When HF* dissociation to F* and H* on the Al-terminated θ-CuAl2(001) surface is calculated with rev-vdW-DF2 (remark: not checked against measurements), the reaction energy for separately adsorbed reactants and products is -1.64 eV.

When CHCHCCH2O* dissociation to CCHCCH2O* + H* at the (10-11) surface of ruthenium is calculated with rev-vdW-DF2 (remark: not checked against measurements), the reaction energy for separately adsorbed reactants and products is -0.13 eV.

We ran r2SCAN+rVV10//rev-vdW-DF2 on the adsorbate reaction BBr* + H* ⟶ HBr* + B* on the (321) surface of molybdenum (remark: not checked against measurements) and found that its reaction energy for separately adsorbed reactants and products is 1.85 eV.

We ran optB88-vdW//rev-vdW-DF2 on the reaction SiFCH3* → CH3* + SiF* on Si-terminated PtSi(011) (axes b < a < c) (remark: not checked against measurements) and found that its reaction energy for separately adsorbed reactants and products is -0.48 eV.

We ran r2SCAN+rVV10 on the reaction HfCl4 → HfCl3* + Cl* at a full inhibitor layer of aniline (bound by aniline + OH* → C6H6N* + H2O; 3.6 per nm²) on wurtzite CoO(0001) with 5.7 bridging OH per nm² (a model of native cobalt oxide) (1.40 nm² cell) (remark: not checked against measurements; other bonds change too) and found that its reaction energy to the adsorbed products, relative to the separated reactants is -3.01 eV.

When the reaction AlH(N(CH3)2)2* → Al(N(CH3)2)2* + H* on Al-terminated RuAl(100) is calculated with r2SCAN+rVV10//rev-vdW-DF2 (remark: this method puts whole depositions too far uphill), the reaction energy for separately adsorbed reactants and products is 1.25 eV.

We ran rev-vdW-DF2//r2SCAN+rVV10 on the reaction PCl3 → PCl2* + Cl* (opening one of the surface's Si-Si bonds) on Si(100)-(2×1), with one H on each dimer atom (1.18 nm² cell) (remark: not checked against measurements) and found that its reaction energy before product desorption, relative to the separated reactants, with the surface annealed is -0.89 eV.

We ran RPBE//r2SCAN+rVV10 on the reaction H* + H* → H2(g) (recombinative desorption) at facing atoms of two dimer rows (Ge-H and Ge-H) on otherwise clean Si(001)-2×1 (2.36 nm² cell) (remark: not checked against measurements; a bare dimer is flat rather than buckled in some state; a state with two lone dangling bonds may have a lower, spin-polarized form) and found that its reaction energy with products at infinite separation is 0.44 eV and its energy change of reaction up to the adsorbed products is 1.35 eV.

When the adsorbate reaction H2* + I* ⟶ HI* + H* on the (111) surface of copper is calculated with rev-vdW-DF2 (remark: not checked against measurements), the reaction energy for separately adsorbed reactants and products is 1.22 eV.

When Ir(CH3)F5* + H* -> IrF5* + CH4* on Al/Ir-terminated IrAl (110) is calculated with RPBE//rev-vdW-DF2 (remark: this method puts whole depositions too far uphill), the reaction energy for separately adsorbed reactants and products is -1.05 eV.

When the reaction SiBr2CH3* → CH3* + SiBr2* on Si-terminated TaSi2(10-12) is calculated with RPBE//rev-vdW-DF2 (remark: not checked against measurements), the reaction energy for separately adsorbed reactants and products is 0.19 eV.

We ran RPBE//rev-vdW-DF2 on the reaction AlF3* → AlF2* + F* on Ir(111) (remark: this method puts whole depositions too far uphill) and found that its reaction energy for separately adsorbed reactants and products is 0.96 eV.

When the reaction HCHO(a) → HCO(a) + H(a) on δ-Ni2Si(100), Ni termination, b < a < c axis convention is calculated with rev-vdW-DF2 (remark: not checked against measurements), the reaction energy for separately adsorbed reactants and products is -0.11 eV.

When the reaction Si2H6* → SiH3SiH2* + H* on Si-terminated C54-TiSi2(111) precovered with 4.4 CH3CH(CH3)O per nm² (1.36 nm² cell) is calculated with optB88-vdW//rev-vdW-DF2 (remark: not checked against measurements; the surface itself rearranges; the layer rearranges into a lower form than its reference; an adsorbed state may be short-lived; the layer rearranges into a higher form than its reference, and a lower one may exist; the layer has a lower arrangement that the search missed; the search may have missed a lower arrangement of the layer), the reaction energy for separately adsorbed reactants and products is 0.47 eV.

We ran RPBE//rev-vdW-DF2 on the reaction MoH2Cp2* → MoH2(Cp)* + (Cp)* on Si-terminated hexagonal MoSi2(10-11) (remark: this method puts whole depositions too far uphill) and found that its reaction energy for separately adsorbed reactants and products is -1.36 eV.

When the reaction H2* + F* → HF* + H* on Si-terminated MnP-type RhSi(011) (axes b < a < c) is calculated with r2SCAN+rVV10//rev-vdW-DF2 (remark: not checked against measurements), the reaction energy for separately adsorbed reactants and products is 1.07 eV.